double perovskite strontium aluminum tantalate, indium at the tantalum position, 1 of 4 replaced / r²SCAN / largest spin moment on one atom: 0.144 μB
(10-10)-oriented MgLaRu surface (P-62m), 12.5 Å thick film / HSE06 / density of states within about 0.2 eV of the Fermi level: 0.444 states/eV per atom
NaInSeTe (Cc) / LDA / calculated widest gap near the Fermi level: 1.126 eV / calculated gap between filled and empty levels: 1.126 eV
Ta<sub>3</sub>Ru (Fm-3m) / HSE06 / density of states within about 0.4 eV of the Fermi level: 0.576 states/eV per atom
CaAu<sub>6</sub>Si<sub>2</sub> (P4/mmm), neutral silicon antisite on the gold site (8-fold site), relative to the pure elements, supercell of 36 atoms / MS1 (remark: doubtful: it includes the strain energy of another functional's geometry) / formation energy: 0.86 eV
Sc<sub>3</sub>Rh<sub>4</sub>Ga (R-3m), neutral gallium antisite on the scandium site (14-fold site), calculated in a cell of 32 atoms / r²SCAN+SOC / density of states within about 0.4 eV of the Fermi level: 0.336 states/eV per atom
VRuAg<sub>2</sub> (P4/nmm) / r²SCAN / density of states within about 0.4 eV of the Fermi level: 0.515 states/eV per atom
Pt2PdSe6 (P-31m), sheet, 1 layer / rev-vdW-DF2 / ionization energy: 5.78 eV
PtN2 (Pa-3), Sn substituting for Pt, 1 in 8 / HSE06 (remark: doubtful: it includes the strain energy of another functional's geometry) / substitution energy: 0.65 eV
(100)-oriented BaMgAsH surface (P4/nmm), 11.0 Å thick film / PBEsol / surface energy: 0.81 J/m2
Sr<sub>2</sub>PdNi<sub>3</sub>As<sub>4</sub> (P-4m2), antimony at the arsenic position (site 3 of 3), Sb doping level: 25% / r²SCAN / lattice constant a: 4.351 Å / lattice constant c: 9.871 Å / mean distance from the doped site to its 5 nearest neighbours: 2.619 Å / change in volume per atom: 4.944 %
(001)-oriented CaZnO<sub>2</sub> surface (Pnma), 10.7 Å thick film / rigid-ion Morse (force field) / surface energy: 1.67 J/m2